DFT results

- amorphous InGaZnO4, O atom (bonded to 1 In, 1 Ga and 2 Zn; 3.62 Å from the defect) at an O vacancy (charge +2; the missing O was bonded to 2 Ga and 1 Zn; nearest metals Ga at 1.6 Å, Zn at 1.9 Å, Zn at 2.5 Å, Ga at 2.8 Å and Zn at 3.1 Å): HSE06 on r2SCAN geometries (remark: such values missed their lab check; a learned potential made the glass; includes a lasting rearrangement of the glass) quadrupole coupling C_Q of ¹⁷O -2.25 MHz